First-principles data

According to PBE+D3, ordered Mg0.8Cd0.2O (Immm, no. 71) has a m_e* of 0.30 m_e.